DFT results

compound	space group	case	functional	result
ZnCuLa₂	#25	-	PBEsol	lowest optical phonon at the zone centre (negative if imaginary) 58.53 cm⁻¹; electron-phonon coupling constant λ 0.856; electrons' mean free path at 300 K 2.530 nm
CdSbP	#5	+1.5% uniaxial strain along [100]	PBEsol	lowest optical phonon at the zone centre (negative if imaginary) 45.81 cm⁻¹
γ-TiCu	P4/nmm	+1.5% biaxial strain in the (110) plane	r2SCAN	lowest optical phonon at the zone centre (negative if imaginary) 166.1 cm⁻¹
WSnO4	Pnna	+0.75% biaxial strain in the (100) plane	HSE06	lowest optical phonon at the zone centre (negative if imaginary) -35.28 cm⁻¹
Sn₄Si₃C	#156	+2.25% biaxial strain in the (0001) plane, other dimensions held	HSE06	lowest optical phonon at the zone centre (negative if imaginary) 49.23 cm⁻¹
SnNi	#194	+1.5% uniaxial strain along [0001]	WC	lowest optical phonon at the zone centre (negative if imaginary) 142.8 cm⁻¹
ordered Ta₀.₅Nb₀.₅Mn	#123	on the lattice of HfNbMn2	PET-OMat-S (machine-learned potential)	lowest optical phonon at the zone centre (negative if imaginary) 99.81 cm⁻¹
1T-SiTe₂	#164	-1.2% biaxial strain in the (0001) plane	LDA	lowest optical phonon at the zone centre (negative if imaginary) 85.16 cm⁻¹
Nb₃HfCN₃	#221	-	PET-OMAD-S (machine-learned potential)	lowest optical phonon at the zone centre (negative if imaginary) -118.9 cm⁻¹
PdNb₂Si₂	#71	+1.5% uniaxial strain along [100], other dimensions held	PET-OMat-S (machine-learned potential)	lowest optical phonon at the zone centre (negative if imaginary) 107.4 cm⁻¹
SnZnCdSe₄	#82	-1% biaxial strain in the (001) plane	r2SCAN	lowest optical phonon at the zone centre (negative if imaginary) 58.61 cm⁻¹; mean electronic relative permittivity 6.984; long-wavelength refractive index (mean over directions) 2.643
MgPb₃S₂Se₂	#160	-	PET-OMat-S (machine-learned potential)	lowest optical phonon at the zone centre (negative if imaginary) 35.99 cm⁻¹